1. CCF3 on Ir(100): optB88-vdW//rev-vdW-DF2 (remark: the same calculation in rev-vdW-DF2 missed its lab check) formation energy (against CH4(g), HF(g) and H2(g)) 2.58 eV